First-principles data

Fe9PtPdNi (space group Amm2), neutral N interstitial, 24-atom cell by DFT-PBEsol => largest shift of a host atom 0.081 Å